Calculated properties

When the neutral point defect V_S (3-fold site) in a sheet of antimony trisulfide (30-atom cell) is calculated with DFT-PBEsol, the EA is 4.2 eV.
When a neutral In-on-Sb antisite (next to 1 Al and 3 Ga) in In2Ga4AlSb7 in Imm2 (28-atom cell, from the pure elements) is calculated with optPBE-vdW (remark: doubtful: it includes the strain energy of another functional's geometry), the formation energy E_f is 1.4 eV.
We ran r²SCAN-L on the neutral point defect Cu_Ge in wurtzstannite Cu2MnGeS4 (32-atom cell) and found that its net spin magnetic moment per cell is 17 μB and its largest atomic spin magnetic moment is 4.171 μB.
When Zr4CoRu3Si4 in P-1 is calculated with DFT-r2SCAN, the average distance d_avg from Ru to the 6 nearest atoms is 2.542 Å.
When ZrTaO4(001) surface in P21/c (5.3 Å film) is calculated with MACE-MPA-0 (machine-learned potential), the surface formation energy is 0.8 J/m^2.
We ran DFT (LDA) on the neutral point defect Sc_Ag in La2ScAg in P4mm (32-atom cell) and found that its average DOS within approximately ±0.4 eV of the Fermi level is 1.438 states/eV per atom.
We ran DFT-PBEsol on CaLaY2C8 in Imma and found that its volume is 15 Å^3/atom.
We ran DFT-PBEsol on Ag3BrI2(100) surface in Imm2 (11.3 Å film) and found that its ionization potential is 5.8 eV.
We ran r²SCAN+SOC on Sc6In2N(111) surface in Fm-3m (5.1 Å film) and found that its calculated E_g is 0.0 eV.
When the point defect Bi_Te (site 3 of 4) in TaMo3S4Te4 in Pm (1 in 8) is calculated with r²SCAN+rVV10, the average DOS within approximately ±0.4 eV of the Fermi level is 0.272 states/eV per atom.
We ran DFT-PBEsol on MnFePdNi in P3m1 (remark: doubtful) and found that its total magnetic moment per atom is 0.0 μB/atom.
When indium in I4/mmm is calculated with DFT-r2SCAN (remark: doubtful: the k-mesh, or the interpolation on it, may be too coarse), the lattice parameter a is 3.212 Å and the lattice parameter c is 5.090 Å. Experiment gives it a = 3.25, c = 4.95 Å (A6, body-centred tetragonal cell).